gas-phase reaction Mo(CO)5 → Mo(CO)4 + CO by PBE0-D3(BJ) => d(Mo-C) to the leaving ligand in the reactant 2.046 Å, total Wiberg-Mayer bond order to the leaving ligand 0.82, relaxed force constant of the bond that breaks 198 N/m, atoms-in-molecules (AIM) charge on the leaving ligand in the reactant -0.24 e, De (frozen fragment geometries) 189 kJ mol⁻¹